compound, space group, method, remark, result
SrGa₂H₆, R3m, r2SCAN+rVV10, doubtful, hole eff. mass (directional harmonic avg.) 1.132 mₑ
CaB₂O₄ (calcium metaborate), Cccm, r2SCAN+rVV10, -, hole eff. mass (directional harmonic avg.) 1.352 mₑ
MgGeSbAsO₈, Cm, vdW-DF2, doubtful, hole eff. mass (directional harmonic avg.) 1.430 mₑ
LiGePSe, R3m, r²SCAN, -, hole eff. mass (directional harmonic avg.) 0.415 mₑ
BaAg₂SiTe₂SSe, Cm, r²SCAN, -, hole eff. mass (directional harmonic avg.) 0.457 mₑ; highest Γ-point phonon frequency of the simulation cell 502.0 1/cm
MgHg₂Te₃, Imm2, OFR2, -, hole eff. mass (directional harmonic avg.) 0.135 mₑ
YNbO₄ (yttrium niobate), Cmc2₁, r²SCAN, doubtful, hole eff. mass (directional harmonic avg.) 2.173 mₑ
La₄SeS₃Po₂, Cm, r²SCAN, -, hole eff. mass (directional harmonic avg.) 0.514 mₑ; modulus of rigidity (Hill average) 22.00 GPa; isotropic Young's modulus in the Voigt–Reuss–Hill (VRH) scheme 57.96 GPa; highest Γ-point phonon frequency of the simulation cell 259.0 1/cm; mixing energy relative to La₂S₂Po and La₂Se₂Po in the P-3m1 structure 5.834 meV/atom; VRH Poisson's ratio 0.317
ordered Zn₀.₅Cd₀.₅O₂, P2₁/c, PBEsol+D3(BJ), -, hole eff. mass (directional harmonic avg.) 1.118 mₑ; modulus of rigidity (Hill average) 52.00 GPa; isotropic Young's modulus in the Voigt–Reuss–Hill (VRH) scheme 140.6 GPa; highest Γ-point phonon frequency of the simulation cell 848.9 1/cm; mixing energy relative to ZnO₂ and CdO₂ in the Pa-3 structure 25.24 meV/atom; VRH Poisson's ratio 0.352
Ba₂AlGa₃Se₈, Pm, r²SCAN, -, hole eff. mass (directional harmonic avg.) 0.832 mₑ; highest Γ-point phonon frequency of the simulation cell 388.8 1/cm; mixing energy relative to BaGa₂Se₄ and BaAl₂Se₄ in the Cccm structure 0.883 meV/atom
LaZrBiO6, P312, r²SCAN, doubtful, hole eff. mass (directional harmonic avg.) 3.184 mₑ
HfSn₂S₂Se₄, P3m1, r2SCAN+rVV10, doubtful: two programs disagree under rVV10, hole eff. mass (directional harmonic avg.) 0.613 mₑ
MgLa₂ZrO₆, C2/m, rVV10, doubtful, hole eff. mass (directional harmonic avg.) 2.054 mₑ
Al6P3SbAs2, Cm, r2SCAN+D3(BJ)-ATM, -, hole eff. mass (directional harmonic avg.) 0.359 mₑ
Na₂H₄O₂BrI, Pmm2, r2SCAN+D3(BJ)-ATM, doubtful, hole eff. mass (directional harmonic avg.) 1.037 mₑ
CdBeSSe, Pmn2₁, GGA-PBEsol, -, hole eff. mass (directional harmonic avg.) 0.449 mₑ; modulus of rigidity (Hill average) 29.48 GPa; isotropic Young's modulus in the Voigt–Reuss–Hill (VRH) scheme 77.20 GPa; highest Γ-point phonon frequency of the simulation cell 571.3 1/cm; VRH Poisson's ratio 0.310; aggregate compressional wave velocity V_P 4.749 km/s
BaIn₂PbCl₆, R3, GGA-PBEsol, -, hole eff. mass (directional harmonic avg.) 2.890 mₑ; modulus of rigidity (Hill average) 3.41 GPa; isotropic Young's modulus in the Voigt–Reuss–Hill (VRH) scheme 9.49 GPa; elastic constant C11 28.10 GPa; elastic constant C12 21.70 GPa
AlFBrI, R3m, BEEF-vdW, doubtful, hole eff. mass (directional harmonic avg.) 0.532 mₑ
SrSc₂ZrO₆, P-3m1, r²SCAN, -, hole eff. mass (directional harmonic avg.) 1.911 mₑ; modulus of rigidity (Hill average) 53.84 GPa; isotropic Young's modulus in the Voigt–Reuss–Hill (VRH) scheme 144.5 GPa; elastic constant C11 212.8 GPa; elastic constant C12 111.5 GPa
PbCd₃S₄, I-42m, r²SCAN, -, hole eff. mass (directional harmonic avg.) 1.064 mₑ; highest Γ-point phonon frequency of the simulation cell 281.3 1/cm
Ca₄BiTe₂I, I4/mmm, LDA, -, hole eff. mass (directional harmonic avg.) 0.332 mₑ; modulus of rigidity (Hill average) 25.36 GPa; isotropic Young's modulus in the Voigt–Reuss–Hill (VRH) scheme 62.54 GPa; elastic constant C11 96.72 GPa; elastic constant C12 12.98 GPa
SnCdS₂, C2, GGA-PBEsol, -, hole eff. mass (directional harmonic avg.) 0.384 mₑ; modulus of rigidity (Hill average) 13.30 GPa; isotropic Young's modulus in the Voigt–Reuss–Hill (VRH) scheme 34.88 GPa; VRH Poisson's ratio 0.311; aggregate compressional wave velocity V_P 3.060 km/s
Sr₂HfZrO₆, Cm, SCAN+rVV10, doubtful, hole eff. mass (directional harmonic avg.) 2.893 mₑ
Sr2CAs2ClBr, Cm, r²SCAN, -, hole eff. mass (directional harmonic avg.) 0.738 mₑ
Li₂TaNbO₆, Amm2, vdW-DF2, -, hole eff. mass (directional harmonic avg.) 3.114 mₑ
Cs2AuF, Cmcm, r²SCAN, -, hole eff. mass (directional harmonic avg.) 0.364 mₑ
Pb₆CdTe₇, I4/mmm, r²SCAN, -, hole eff. mass (directional harmonic avg.) 0.225 mₑ
Cu₂CdSiSe₂Te₂, C2, HLE17, -, hole eff. mass (directional harmonic avg.) 0.334 mₑ
TiSi₂C₃, P3m1, TM, -, hole eff. mass (directional harmonic avg.) 0.767 mₑ
PbLaAuSeTe₂, Cmcm, GGA-PBEsol, -, hole eff. mass (directional harmonic avg.) 0.491 mₑ; modulus of rigidity (Hill average) 17.77 GPa; isotropic Young's modulus in the Voigt–Reuss–Hill (VRH) scheme 47.64 GPa; VRH Poisson's ratio 0.340; aggregate compressional wave velocity V_P 2.933 km/s
CsCuC2, P4/mmm, HLE16, doubtful, hole eff. mass (directional harmonic avg.) 1.391 mₑ
NiSnO₃ (nickel stannate), R3c, HLE16, not the ground state; doubtful, hole eff. mass (directional harmonic avg.) 6.463 mₑ